Q: What does r²SCAN molecular dynamics give for the recoil ejection of SiF from the surface of Si(110), with one H on each top Si atom, then modified (H replaced by F: 9.6 per nm²) (kick along the outward normal to the group SiF as a whole, which has 3 Si-Si bonds to the surface and whose Si lies 1.34 Å below the highest atom, 1.25 nm² cell at 0 K, one trajectory after a recoil of 8.71 eV)?
A: The rise of the SiF (at 8.89 fs) is 0.52 Å, the rise of the SiF (at 18.4 fs) is 1.03 Å, the rise of the SiF (at 29.08 fs) is 1.51 Å, the rise of the SiF (at 42.29 fs) is 2.01 Å, the rise of the SiF (at 58.42 fs) is 2.51 Å and the rise of the SiF (at 80.29 fs) is 3.01 Å.

Task: estimate the r²SCAN-D4/SMD//B3LYP-D4 result for the aqueous reaction of H3PO4 with GeF3-NHGe(OH)3 (a model cluster for the oxidised surface of germanium nitride) that breaks the Ge–N bond (3 further explicit waters, etchant at 1 mol/L, associative path) (remark: this method missed its lab check).
Answer: Gibbs energy barrier at 25 °C (largest rise from the reactants or any minimum reached first) 66.3 kJ/mol and log10 of the Eyring rate per bond in s⁻¹ (25 °C, 1 mol/L of etchant) 1.2

Q: What does PBEsol on HSE06 geometries give for an oxygen–tantalum defect pair (O_{i}–Ta_{Zr}) in monoclinic ZrO2 (charge 0, spin 1/2, about C1 symmetry, nucleus: Zr with 8 O at 2.08 to 2.36 Å, 2.11 Å from the atom with the most spin) (remark: this charge is never the stable one)?
A: The quadrupole coupling eQVzz/h of ⁹¹Zr is 26.1 MHz and the net spin on the atom (in its Voronoi cell) is -0.013 electrons.

Task: estimate the r2SCAN result for an O atom (bonded to 1 In and 2 Ga; 2.09 Å from the defect) at interstitial H (charge -1; as a hydroxyl; nearest metals Ga at 2.5 Å, Ga at 2.6 Å, Ga at 2.8 Å, Ga at 3.0 Å and Ga at 3.2 Å) in amorphous In-Ga-O with In:Ga = 1:5 (remark: such values missed their lab check; a learned potential made the glass; metals trap two of the electrons, and in HSE06 such forms are almost never as stable as charge +1; includes a lasting rearrangement of the glass).
Answer: quadrupole coupling C_Q of ¹⁷O 3.92 MHz and field-gradient asymmetry η 0.74

Task: estimate the transition-state theory on HSE06-D3(BJ)//r²SCAN+rVV10 with a ωB97M-V cluster correction result for the etch step (*N)SiF3 + HF(g) + NH3(g) → *NH + NH3(g) + SiF4(g) (HF breaking the last Si-N back bond, with NH3 as the proton's relay; once the site has reacted with 2 HF) on β-Si3N4(0001) with F and NH coverages of 6.0 and 6.0 nm⁻² (1.50 nm² cell) (remark: r2SCAN+rVV10 missed its lab check on barriers).
Answer: log10 of the rate constant of crossing the barrier in s⁻¹ (from an intermediate, 25 °C) -5.8, log10 of the rate constant of crossing the barrier in s⁻¹ (from an intermediate, 250 °C) 2.3 and log10 of the rate constant of crossing the barrier in s⁻¹ (from an intermediate, 600 °C) 6.6

Task: estimate the PBEsol result for anatase TiO2 co-doped with 1 Bi and 1 Ta on Ti sites per 16 formula units (lowest arrangement found, stress-free, space group P1, the ideal anatase cell's axes a ≤ b, single domain at 0 K and fixed strain) (remark: the same calculation in r2SCAN+rVV10 missed its lab check; the cell is polar, so this may be a frozen ferroelectric's response).
Answer: lowest principal static permittivity 26.6, middle principal static permittivity 47.8 and highest principal static permittivity 61.6

Task: estimate the binary-encounter-Bethe (BEB) theory on G0W0 levels//ωB97X-D3(BJ) result for gaseous Si(GeH3)Cl3 (name: trichloro(germyl)silane) (remark: not checked against measurements).
Answer: electron energy at the peak of the ionization cross section 65 eV

Q: What does optB88-vdW//rev-vdW-DF2 give for I elimination from adsorbed cyclo[CH(SiI)CHCHCHCH] to cyclo[CH(Si)CHCHCHCH]* and I* on the ZrSi2(021) surface terminated by Si (axes c < a < b) (remark: the same calculation in rev-vdW-DF2 missed its lab check)?
A: The activation barrier from the adsorbed reactant is 0.18 eV.